tetragonal barium hafnium ruthenium arsenide BaHfRuAs2 (space group I-4m2)
functional: DFT (PBEsol)
volume: 22.4 Å³ per atom

tetragonal CaLa2Zn intermetallic (space group P4/mmm), (100) biaxial strain, ε = -1.6%
functional: PET-OMat-S (machine-learned potential)
volume: 33.1 Å³ per atom

trigonal niobium tungsten aluminum nitride NbW2AlN4 (space group P3m1)
functional: mBEEF
volume: 11.6 Å³ per atom

CdSn4S2Se3 (space group R3m)
functional: r2SCAN50
volume: 35.2 Å³ per atom

tetragonal BeZnGe2As4 (space group I-4), under uniaxial strain of -1% in the [110] direction
functional: DFT (PBEsol)
volume: 20.8 Å³ per atom

hexagonal tantalum niobium nitride Ta2NbN3 (space group P-62c)
functional: HSE06 hybrid DFT
volume: 11.3 Å³ per atom

Pb2SeTe (space group R-3m)
functional: DFT (PBEsol)
volume: 30.8 Å³ per atom

tetragonal La2YCd intermetallic (space group P4/mmm)
functional: DFT (PBEsol)
remark: doubtful: two programs disagree under PBEsol
volume: 29.4 Å³ per atom

orthorhombic AlBP2 (space group Pmc21)
functional: r2SCAN meta-GGA
volume: 15.8 Å³ per atom

GaAl2BN4 (space group I-4), at 8 GPa
functional: MS1
volume: 9.1 Å³ per atom

rhombohedral Zr2Hf3Ir intermetallic (space group R-3m)
functional: optB88-vdW
volume: 21.2 Å³ per atom

monoclinic cobalt telluride CoTe5 (space group P2/m)
functional: PET-OMat-S (machine-learned potential)
remark: doubtful
volume: 30.3 Å³ per atom

V2PtS4Se2 (space group C2/m)
functional: r2SCAN+D3(BJ)
volume: 18.8 Å³ per atom

hexagonal zirconium palladium silicide ZrPdSi (space group P-6m2)
functional: vdW-DF3-opt1
volume: 16.5 Å³ per atom

cubic beryllium mercury telluride Be3HgTe4 (space group P-43m)
functional: r2SCAN+D3(BJ)
volume: 25.2 Å³ per atom

BaIn2Ga2 (space group I4/mmm), at 6 GPa
functional: HSE06 hybrid DFT
volume: 23.5 Å³ per atom